- bare TiN(100), reaction [C4H9S]* + RuCpEt(CO)2 → [C4H9S]Ru(C5H5)Et(CO)* + CO (RuCpEt(CO)2 = dicarbonyl(cyclopentadienyl)(ethyl)ruthenium) at a full inhibitor layer of butanethiol (bound by BuSH → C4H9S* + ½ H2; 5.6 per nm²), less one molecule per cell,, 1.78 nm² cell, gas at 10 Pa: transition-state theory on r²SCAN+rVV10 (remark: not checked against measurements; a higher saddle may lie on the way; from a constrained structure, not a true saddle; the reference layer relaxed to a lower form; with estimated vibrations) log10 of the reaction probability per surface collision at 250 °C -33.6